Crystal  Symmetry  experimental value  Theory  Result
Pt₃LaSe₄  Pm3̄n, no. 223  -  DFT-r2SCAN  volumetric mass density 9.85 g/cc; energy relative to competing phases 84 meV atom⁻¹; cohesive energy 4.80 eV/atom; electronic density of states at the Fermi level N(E_F) 0.40 per eV per atom
Bi2WO6  C2/m  Bi2WO6 (Pca21): density 9.5 g/cm³  DFT-r2SCAN  volumetric mass density 9.30 g/cc; energy relative to competing phases 20 meV atom⁻¹; cohesive energy 5.09 eV/atom
Ti₂₆Zr₂₇SrC₅₄  P1̄, no. 2  -  DFT-r2SCAN  volumetric mass density 5.81 g/cc; energy relative to competing phases 117 meV atom⁻¹; cohesive energy 7.23 eV/atom; electronic density of states at the Fermi level N(E_F) 0.14 per eV per atom
cubic double perovskite AlSr₂SbO₆  -  -  r2SCAN+rVV10  volumetric mass density 5.98 g/cc; energy relative to competing phases -50 meV atom⁻¹; cohesive energy 5.59 eV/atom
Co₄GeO₈  F4̄3m, no. 216  -  DFT-r2SCAN  volumetric mass density 5.75 g/cc; cohesive energy 4.87 eV/atom
RhFeSb₄  P1̄, no. 2  -  DFT-r2SCAN  volumetric mass density 8.24 g/cc; energy relative to competing phases 90 meV atom⁻¹; cohesive energy 3.59 eV/atom; electronic density of states at the Fermi level N(E_F) 0.45 per eV per atom
GaTaNi₂  Fm3̄m, no. 225  -  DFT-r2SCAN  volumetric mass density 11.78 g/cc; energy relative to competing phases 39 meV atom⁻¹; cohesive energy 5.36 eV/atom; electronic density of states at the Fermi level N(E_F) 0.48 per eV per atom
Cu2SnTeSe2  Imm2  -  DFT-r2SCAN  volumetric mass density 5.89 g/cc; energy relative to competing phases 27 meV atom⁻¹; cohesive energy 3.34 eV/atom
CoNiAl2  P4/mmm  -  DFT-r2SCAN  volumetric mass density 6.14 g/cc; energy relative to competing phases -1 meV atom⁻¹; cohesive energy 4.75 eV/atom; electronic density of states at the Fermi level N(E_F) 0.33 per eV per atom
Y6Tl3O2  I4/mmm  -  r2SCAN+rVV10  volumetric mass density 7.38 g/cc; energy relative to competing phases 66 meV atom⁻¹; cohesive energy 5.01 eV/atom; electronic density of states at the Fermi level N(E_F) 0.37 per eV per atom
Ti₇YSi₈O₂₈  C2, no. 5  -  DFT-HSE06  volumetric mass density 3.70 g/cc; energy relative to competing phases 22 meV atom⁻¹
Ga₆Ca₅O₁₄  Cmc2₁, no. 36  -  DFT-r2SCAN  volumetric mass density 4.13 g/cc; energy relative to competing phases 2 meV atom⁻¹; cohesive energy 5.28 eV/atom
PtHf₄₄B₉₀  Cmmm, no. 65  -  DFT-r2SCAN  volumetric mass density 11.23 g/cc; energy relative to competing phases 24 meV atom⁻¹; cohesive energy 7.27 eV/atom; electronic density of states at the Fermi level N(E_F) 0.10 per eV per atom
Y3TaN4  Cmmm  -  r2SCAN+rVV10  volumetric mass density 7.95 g/cc; energy relative to competing phases 64 meV atom⁻¹; cohesive energy 6.87 eV/atom; electronic density of states at the Fermi level N(E_F) 0.21 per eV per atom
KBi2  Fd-3m  -  r2SCAN+rVV10  volumetric mass density 7.17 g/cc; energy relative to competing phases -41 meV atom⁻¹; cohesive energy 2.36 eV/atom; electronic density of states at the Fermi level N(E_F) 0.38 per eV per atom
Cd₂Ge₂As₃N  C2, no. 5  -  r2SCAN+rVV10  volumetric mass density 5.93 g/cc; energy relative to competing phases 108 meV atom⁻¹; cohesive energy 3.14 eV/atom; electronic density of states at the Fermi level N(E_F) 0.00 per eV per atom
MoAs₂O₆  Fmm2, no. 42  -  r2SCAN+rVV10  volumetric mass density 4.71 g/cc; energy relative to competing phases 11 meV atom⁻¹; cohesive energy 4.89 eV/atom
In₃Y₆O₂  I4/mmm, no. 139  -  DFT-r2SCAN  volumetric mass density 5.58 g/cc; energy relative to competing phases 88 meV atom⁻¹; cohesive energy 4.91 eV/atom; electronic density of states at the Fermi level N(E_F) 0.41 per eV per atom
Mo₇VS₁₆  P6̄m2, no. 187  -  r2SCAN+rVV10  volumetric mass density 4.78 g/cc; energy relative to competing phases 9 meV atom⁻¹; cohesive energy 5.00 eV/atom; electronic density of states at the Fermi level N(E_F) 0.17 per eV per atom
Ni2Si3  P-3m1  -  DFT-r2SCAN  volumetric mass density 5.39 g/cc; cohesive energy 4.86 eV/atom; electronic density of states at the Fermi level N(E_F) 0.43 per eV per atom
AlSiCN  P3m1, no. 156  -  DFT-r2SCAN  volumetric mass density 3.24 g/cc; energy relative to competing phases 33 meV atom⁻¹; cohesive energy 6.10 eV/atom
BiRhHf  F4̄3m, no. 216  -  DFT-r2SCAN  volumetric mass density 12.55 g/cc; energy relative to competing phases -106 meV atom⁻¹; cohesive energy 5.43 eV/atom
CdAg₂Th  Fm3̄m, no. 225  -  DFT-r2SCAN  volumetric mass density 10.32 g/cc; energy relative to competing phases 9 meV atom⁻¹; cohesive energy 3.34 eV/atom; electronic density of states at the Fermi level N(E_F) 0.43 per eV per atom
Sr2Cr3As2O2  I4/mmm  -  DFT-r2SCAN  volumetric mass density 5.57 g/cc; energy relative to competing phases -28 meV atom⁻¹; cohesive energy 4.39 eV/atom; electronic density of states at the Fermi level N(E_F) 0.37 per eV per atom
ZnCu₂  P3̄m1, no. 164  -  r2SCAN+D4  volumetric mass density 8.89 g/cc; energy relative to competing phases 51 meV atom⁻¹; electronic density of states at the Fermi level N(E_F) 0.25 per eV per atom
LaPO4  P6222  LaPO4 (monazite, P21/c): density 5.08 g/cm³ (calculated from cell)  r2SCAN+rVV10  volumetric mass density 4.01 g/cc; energy relative to competing phases 63 meV atom⁻¹; cohesive energy 6.47 eV/atom
In₂Ni₃Se₂ shandite  -  -  DFT-PBEsol  volumetric mass density 8.06 g/cc; energy relative to competing phases -37 meV atom⁻¹; electronic density of states at the Fermi level N(E_F) 0.58 per eV per atom
LaIn4  Imma  -  r2SCAN+rVV10  volumetric mass density 7.58 g/cc; energy relative to competing phases 2 meV atom⁻¹; cohesive energy 3.45 eV/atom; electronic density of states at the Fermi level N(E_F) 0.42 per eV per atom
SnCsSe₃  P1̄, no. 2  density 4.762 g/cm³ (triclinic, single crystal, X-ray density)  r2SCAN+rVV10  volumetric mass density 4.80 g/cc; energy relative to competing phases -15 meV atom⁻¹; cohesive energy 3.29 eV/atom
MgSc2S4  Fd-3m  -  DFT-r2SCAN  volumetric mass density 2.66 g/cc; energy relative to competing phases -14 meV atom⁻¹; cohesive energy 5.15 eV/atom
Ir₂MgSc  P4/mmm, no. 123  -  DFT-r2SCAN  volumetric mass density 12.06 g/cc; energy relative to competing phases 6 meV atom⁻¹; cohesive energy 5.77 eV/atom; electronic density of states at the Fermi level N(E_F) 0.31 per eV per atom
Ga₂Zn₁₅Ca₂  R3̄m, no. 166  -  DFT-r2SCAN  volumetric mass density 6.56 g/cc; energy relative to competing phases 38 meV atom⁻¹; cohesive energy 1.89 eV/atom; electronic density of states at the Fermi level N(E_F) 0.22 per eV per atom